At the r2SCAN+rVV10 level, BrF2 (P1) shows a cell volume per atom of 17.5 Å^3/atom.

At the HSEsol level, LaSbSe (P4/nmm) shows a cell volume per atom of 27.2 Å^3/atom.

At the optB86b-vdW level, Ba2PbBi3Sb2 (Cmmm) shows a cell volume per atom of 32.3 Å^3/atom.

According to r2SCAN+rVV10, CsPdBr3 (P63/mmc) has a cell volume per atom of 30.6 Å^3/atom.

According to r2SCAN, NaMnCrI6 (R3) has a cell volume per atom of 34.2 Å^3/atom.

According to r2SCAN+U, Mn4Al5Cr3O16 (P2) has a cell volume per atom of 10.2 Å^3/atom.

According to r2SCAN, Heusler Co2HfGa has a cell volume per atom of 13.6 Å^3/atom.

At the r2SCAN+U+rVV10 level, Mn2MoO5 (I4_1/amd) shows a cell volume per atom of 14.0 Å^3/atom.